Simulation summary

According to r2SCAN+rVV10, from the optical spectrum, Mg2PdAgGeSb in Pmm2 has a conduction-electron plasma energy of 5.44 eV.
According to r2SCAN+U with the gap of HSE06, with independent particles, NiRh2O4 (nickel rhodite) in Imma, No. 74 has a film extinction coefficient at 248 nm of 1.05 and a Re(ñ) of the film at 248 nm of 2.29.
According to r2SCAN, TiMoRe2 in Fm-3m, No. 225 has a bulk modulus of 291 GPa.
According to r2SCAN, ordered ScGa0.5Al2.5 (1 1 1) in P4/mmm, No. 123 has a surface formation energy of 1.4 J/m².
According to r2SCAN, TiVC in I-42d, No. 122 has a magnetic moment of 0.0 μ_B/atom.
At the r2SCAN+rVV10, harmonic level, MgTe2 (magnesium ditelluride) in Pnnm, No. 58 (element: Te) shows a lowest Γ-point optical phonon frequency (r2SCAN, negative if imaginary) of 38 cm⁻¹, a highest Γ-point phonon frequency without LO-TO splitting (r2SCAN) of 231 cm⁻¹, a r2SCAN frequency of the softest cell-doubling mode (imaginary shown as negative) of 16 cm⁻¹, a frequency of the leading phonon instability in r²SCAN (negative, 0 if no mode is unstable) of 0 cm⁻¹, a maximum phonon wavenumber at the r2SCAN level of 264 cm⁻¹ and an average phonon frequency ⟨ω⟩ calculated with r2SCAN of 133 cm⁻¹.
At the r2SCANh level, Ni5MnTi2O12 in R3, No. 146 shows a theoretical minimum direct band gap of 2.02 eV, a ρ_calc of 5.53 g/cc and an energy relative to the most stable decomposition products of 24 meV atom⁻¹.
At the r2SCAN+rVV10 level, Ca2PbS3 in P-3m1, No. 164 shows a mean atomic volume of 24 Å³/atom.
According to r2SCANh, SrC2O2N2 (strontium cyanate) in R3c, No. 161 has a high-frequency dielectric constant of 2.94, a frequency of the lowest Γ-point optical mode of 39 cm⁻¹ and an ω_max(Γ) with LO–TO splitting of 1632 cm⁻¹.
At the r2SCANh level, CaHgTi2O6 in Cmcm, No. 63 shows a high-frequency dielectric constant of 6.02, a frequency of the lowest Γ-point optical mode of -91 cm⁻¹ and an ω_max(Γ) with LO–TO splitting of 811 cm⁻¹.
At the r2SCAN level, RePN4 in I-4, No. 82 shows a theoretical minimum direct band gap of 2.18 eV.
According to r2SCAN, Hf2(CN2)N2 in P-3m1, No. 164 has a splitting between the lowest and next conduction bands at the conduction band minimum of 1.35 eV, a minimum energy spacing between the highest and second-highest valence bands near the band edge of 0.63 eV, a lowest hole effective mass in any crystal direction of 0.66 mₑ, a largest principal effective mass of holes of 3.18 mₑ, a depth of the highest opposite-spin valence state below the valence band maximum of 0.00 eV and a vertical energy spacing from the valence band edge to the next band below of 0.81 eV.